Simulation summary

We ran LDA on a 2D form of ordered WS0.25Se1.75 (space group Cm) (thickness of 2 layers) and found that its calculated minimum direct band gap is 1.433 eV.
When the (110) surface plane of antifluorite PbMg2 (film 4.9 angstroms in thickness) is calculated with PBE, the calculated minimum direct band gap is 0.259 eV.